Calculated properties

reactant complex of the gas-phase ligand exchange Cu(acac)2 + AlCl3 → Cu(acac)Cl + Al(acac)Cl2, doublet; acac: acetylacetonate by PW6B95-D3(BJ)//ωB97X-D3(BJ) (remark: not checked against measurements) -> relative enthalpy ΔH at 298 K (isolated reactants taken as zero) -164.2 kJ/mol
the product complex of the gas-phase reaction MoCl5 + Si(OH)(NH2)3 → Mo(OSi(NH2)3)Cl4 + HCl, doublet; second reactant: a molecular model of a silanol on nitride; surface modeled: silicon nitride by ωB97M-V//ωB97X-D3(BJ) (remark: not checked against measurements) -> relative enthalpy ΔH at 298 K (isolated reactants taken as zero) -122.8 kJ/mol
reactant complex of the gas-phase reaction Ru(chd)(CO)2 + Si(OH)(OSiH3)3 → RuH(OSi(OSiH3)3)(chd)(CO)2, singlet; second reactant: a molecular model of a lone silanol; surface modeled: silica; chd: 1,3-cyclohexadiene by PBE0-D3(BJ)//ωB97X-D3(BJ) (remark: not checked against measurements) -> relative enthalpy ΔH at 298 K (isolated reactants taken as zero) -131.8 kJ/mol
reactant complex of the gas-phase abstraction Ni(tmeda)Cl2 + H → Ni(CH3N(CH3)CH2CHN(CH3)CH3)Cl2 + H2, doublet; tmeda: tetramethylethylenediamine by PW6B95-D3(BJ)//ωB97X-D3(BJ) (remark: not checked against measurements) -> relative enthalpy ΔH at 298 K (isolated reactants taken as zero) -103.4 kJ/mol
reactant complex of the gas-phase abstraction Ir(EtCp)(cod) + OH → Ir(cyclo[C(CH2CH2)CHCHCHCH])(cod) + H2O, doublet; cod: 1,5-cyclooctadiene by ωB97M-V//ωB97X-D3(BJ) (remark: not checked against measurements) -> relative enthalpy ΔH at 298 K (isolated reactants taken as zero) -54.9 kJ/mol
reactant complex of the gas-phase reaction MoO2Br2 + B(OH)(OSiH3)2 → MoO2(OB(OSiH3)2)Br + HBr, singlet; second reactant: a molecular model of boron's hydroxyl; surface modeled: silica by PW6B95-D3(BJ)//ωB97X-D3(BJ) (remark: not checked against measurements) -> relative enthalpy ΔH at 298 K (isolated reactants taken as zero) -29.7 kJ/mol
reactant complex of the gas-phase abstraction Mo(PhEt)2 + OH → Mo(cyclo[C(CHCH3)CHCHCHCHCH])(PhEt) + H2O, doublet; PhEt: ethylbenzene by PBE0-D3(BJ)//ωB97X-D3(BJ) (remark: not checked against measurements) -> relative enthalpy ΔH at 298 K (isolated reactants taken as zero) -105.4 kJ/mol
product complex of the gas-phase ligand exchange Si(CH3)3(N(CH3)2) + Zn(C2H5)2 → Si(CH2CH3)(CH3)2(N(CH3)2) + Zn(C2H5)(CH3), singlet state by PBE0-D3(BJ)//ωB97X-D3(BJ) (remark: not checked against measurements) -> relative enthalpy ΔH at 298 K (isolated reactants taken as zero) -43.6 kJ/mol
intermediate formed when MoF6 undergoes gas-phase ligand exchange with TiCl4 to yield MoClF5 and TiCl3F, singlet state, old and new bonds both present by PW6B95-D3(BJ)//ωB97X-D3(BJ) (remark: not checked against measurements) -> relative enthalpy ΔH at 298 K (isolated reactants taken as zero) 33.2 kJ/mol
reactant complex of the gas-phase reaction Al(CH3CH(CH3)O)(CH3)2 + cyclo[CH2SiH2CH2SiH2] → Al(CH2SiH2CH2SiH2OCH(CH3)2)(CH3)2, singlet; second reactant: a molecular model of a carbosilane ring of two Si; surface modeled: a low-k organosilicate by ωB97M-V//ωB97X-D3(BJ) (remark: not checked against measurements) -> relative enthalpy ΔH at 298 K (isolated reactants taken as zero) -28.1 kJ/mol
reactant complex of the gas-phase reaction Ru(tmm)(CO)2 + SiH3NHSiH3 → RuH(N(SiH3)2)(tmm)(CO)2, singlet; second reactant: a molecular model of an imide bridge; surface modeled: silicon nitride; tmm: trimethylenemethane by PBE0-D3(BJ)//ωB97X-D3(BJ) (remark: not checked against measurements) -> relative enthalpy ΔH at 298 K (isolated reactants taken as zero) -124.1 kJ/mol
intermediate of the gas-phase ligand exchange Al(CH3CH(CH3)O)(CH3)2 + SiH2Cl2 → Al(CH3)2Cl + SiH2ClOCH(CH3)2, multiplicity 1, old and new bonds coexisting, off-pathway by ωB97M-V//ωB97X-D3(BJ) (remark: not checked against measurements) -> relative enthalpy ΔH at 298 K (isolated reactants taken as zero) -63.0 kJ/mol
reactant complex of the gas-phase reaction Si(CH3)2(N(CH3)2)2 + SiH3OH → Si(CH3)2(OSiH3)(N(CH3)2) + HN(CH3)2, singlet; second reactant: a molecular model of a lone silanol, in its smallest model; surface modeled: silica by ωB97M-V//ωB97X-D3(BJ) (remark: not checked against measurements) -> relative enthalpy ΔH at 298 K (isolated reactants taken as zero) -35.9 kJ/mol
an intermediate of the gas-phase ligand exchange Mo(N(CH3)2)4 + BH3 → MoH(N(CH3)2)3 + BH2N(CH3)2, singlet, with both the old and the new bonds by PBE0-D3(BJ)//ωB97X-D3(BJ) (ωB97X-V for some structures) (remark: not checked against measurements) -> relative enthalpy ΔH at 298 K (isolated reactants taken as zero) -195.3 kJ/mol
post-reaction complex of the ligand exchange SiF4 + Al(C2H5)3 → SiF3CH2CH3 + Al(C2H5)2F in the gas phase, singlet state by PBE0-D3(BJ)//ωB97X-D3(BJ) (remark: not checked against measurements) -> relative enthalpy ΔH at 298 K (isolated reactants taken as zero) -119.9 kJ/mol
product adduct of W(OSiH2OSiH2OH)F5 and HF resulting from the gas-phase reaction between WF6 and HOSiH2OSiH2OH, singlet; path: proton relay through the neighboring OH; second reactant: a molecular model of a pair of neighbouring silanols; surface modeled: silica by PBE0-D3(BJ)//ωB97X-D3(BJ) (remark: not checked against measurements) -> relative enthalpy ΔH at 298 K (isolated reactants taken as zero) -55.1 kJ/mol